First-principles data

We ran r2SCAN meta-GGA on In migration along the Σ9 (221)[1-10] symmetrical tilt grain boundary in fcc Cu (remark: this method missed its lab check) and found that its diffusion activation energy along [1-10], including any defect formation is 0.87 eV.